Simulation summary

Crystal, System, Method, Remark, Result
hcp Ru asymmetric 64° GB (8 9̄ 1 12)/(3 2 5̄ 1̄8) with interstitial O, "site ranked 64 of 159 from the most stable by a learned potential, 0.8 solute atoms per nm²", LAK + Landauer transport, the same calculation in r2SCAN missed its lab check on pure metals' clean boundaries, segregation-induced change in GB specific resistance -0.006 fΩ m²; RA 0.693 fΩ m²; average reflection probability R for electrons incident from the (8 9̄ 1 12) grain 53.6 %; average reflection probability R for electrons incident from the (3 2 5̄ 1̄8) grain 55.5 %; Landauer conductance per unit area 0.7874 ×10¹⁵ S/m²
asymmetric Σ75 CSL boundary (3 4̄ 0)/(2 1̄1 10) (52.2°) with N solute atoms in BCC Mo, "lowest arrangement found, 2.69 solute atoms per nm²", r²SCAN + Landauer transport, this method missed its lab check on pure metals' clean boundaries, segregation-induced change in GB specific resistance 0.11 fΩ m²; RA 1.05 fΩ m²; average reflection probability R for electrons incident from the (3 4̄ 0) grain 55.7 %; average reflection probability R for electrons incident from the (2 1̄1 10) grain 55.0 %; Landauer conductance per unit area 0.5254 ×10¹⁵ S/m²
manganese on the Ru sublattice at the Σ3 (112)[11̄0] symmetric tilt grain boundary in RuAl with the CsCl structure, 1.15 solute atoms per nm², LDA + Landauer transport, the same calculation in r2SCAN missed its lab check on pure metals' clean boundaries; what a magnetic solute adds depends strongly on the functional; may not be converged, segregation-induced change in GB specific resistance 0.13 fΩ m²; RA 0.748 fΩ m²; mean reflection coefficient for electrons 50.5 %; Landauer conductance per unit area 0.6756 ×10¹⁵ S/m²
Ag solute at the fcc Cu Σ3 (111)[11̄0] STGB (coherent twin), "substituting for Cu, 1.51 solute atoms per nm²", r²SCAN + Landauer transport, this method missed its lab check on pure metals' clean boundaries; the solute hardly binds there; the solute's site lies off the boundary plane; may not be converged, segregation-induced change in GB specific resistance 0.0158 fΩ m²; RA 0.0409 fΩ m²; mean reflection coefficient for electrons 4.37 %; Landauer conductance per unit area 1.067 ×10¹⁵ S/m²
P at the Σ5 (001) twist grain boundary in fcc Ir, "substituting for Ir, 2.71 solute atoms per nm²", r²SCAN + Landauer transport, this method missed its lab check on pure metals' clean boundaries; the solute changed the boundary's structure; may not be converged, segregation-induced change in GB specific resistance 0.207 fΩ m²; RA 0.811 fΩ m²; mean reflection coefficient for electrons 62.2 %; Landauer conductance per unit area 0.7668 ×10¹⁵ S/m²
Si at the Σ9 (221)[1-10] symmetric tilt grain boundary in fcc Rh, "substituting for Rh, 2.31 solute atoms per nm²", LAK + Landauer transport, the same calculation in r2SCAN missed its lab check on pure metals' clean boundaries; may not be converged, segregation-induced change in GB specific resistance 0.072 fΩ m²; RA 0.469 fΩ m²; mean reflection coefficient for electrons 51.6 %; Landauer conductance per unit area 1.101 ×10¹⁵ S/m²